Computed values

| Compound | Space group | Case | Functional | Remark | ω_max(Γ) [cm^-1] |
|---|---|---|---|---|---|
| Pd4PtAg4 | I4/mmm | +2% uniaxial strain along [001], other dimensions held | EAM (force field) | without LO-TO splitting | 172 |
| ScAl2Si2 | P-3m1 | - | PET-OMAD-S (machine-learned potential) | without LO-TO splitting | 396 |
| GaAl₂As₂Sb | Imm2 | - | r2SCAN | without LO-TO splitting | 353 |
| RhCu₂ | C2/m | - | PBEsol | without LO-TO splitting | 263 |